Calculated properties

We ran r²SCAN+U on BaCoNpO5 in C2/c, no. 15 and found that its hole mass along the b-axis is 1.9 mₑ, its m_h at 14° to [100] is 2.7 mₑ and its effective hole mass along a direction tilted 14° from the normal to the a–b plane is 2.9 mₑ. When CeF2LaS2 in P4mm, no. 99 is calculated with r²SCAN, the hole effective mass m_h* in the (001) plane is 4.1 mₑ. When C24H24N2O8 in P-1, no. 2 is calculated with r²SCAN+rVV10, the hole effective mass at 10° from the b axis is 2.9 mₑ and the hole effective mass at 14° from the normal to the bc plane is 8.2 mₑ. When ordered Rb0.5K0.5BH4 in R-3m, no. 166 is calculated with r²SCAN, the hole effective mass m_h* in the (001) plane is 5.1 mₑ and the c-axis hole effective mass is 8.7 mₑ.